Task: estimate the MS1 result for CsAg2Br3 [Immm].
Answer: formation energy -0.90 eV/atom

Q: What does r2SCAN+D3(BJ) give for MgAl<sub>2</sub>O<sub>4</sub> spinel?
A: The formation energy is -3.30 eV/atom.
Measurements on it find a formation enthalpy of -552.6 kcal/mol (spinel, 298.15 K, equilibrium).

Q: What does PBEsol give for K<sub>2</sub>Ag<sub>2</sub>SeTe [P-6m2]?
A: The formation energy is -0.62 eV/atom.

Q: What does rev-vdW-DF2 give for In<sub>2</sub>Al<sub>2</sub>PBi<sub>3</sub> [P3m1]?
A: The formation energy is 0.02 eV/atom.

Q: What does r2SCAN+SOC give for B3PAsSb [P3m1]?
A: The formation energy is 0.03 eV/atom.

Task: estimate the mBEEF result for ScPdAs [F-43m].
Answer: formation energy -1.17 eV/atom

Task: estimate the vdW-DF-C09 result for In2Bi2Se5 [P-3m1].
Answer: formation energy -0.45 eV/atom

Task: estimate the r2SCAN result for IrPtNiAl3 [P4mm].
Answer: formation energy -0.91 eV/atom

Task: estimate the PET-OMat-S+D3(BJ) (machine-learned potential) result for Ga<sub>6</sub>As<sub>5</sub>Sb [Pmm2].
Answer: formation energy -0.24 eV/atom

Task: estimate the r2SCAN+rVV10 result for Ca<sub>3</sub>Al<sub>2</sub>Te<sub>6</sub> [R3].
Answer: formation energy -1.04 eV/atom

Q: What does PBEsol give for AgCoZnGa [F-43m]?
A: The formation energy is 0.01 eV/atom.

Task: estimate the r2SCAN result for HfInSe [P4/nmm].
Answer: formation energy -0.74 eV/atom

Task: estimate the RPA@r2SCAN result for MgZrIrNi [F-43m].
Answer: formation energy -0.56 eV/atom

Task: estimate the PET-OMAD-S (machine-learned potential) result for MgScIrPt [F-43m].
Answer: formation energy -0.85 eV/atom

Task: estimate the BEEF-vdW result for Mg<sub>3</sub>CdPd<sub>6</sub>Si<sub>2</sub> [R3m].
Answer: formation energy -0.59 eV/atom

Task: estimate the vdW-DF3-opt1 result for Zr2ZnC [R-3m].
Answer: formation energy -0.65 eV/atom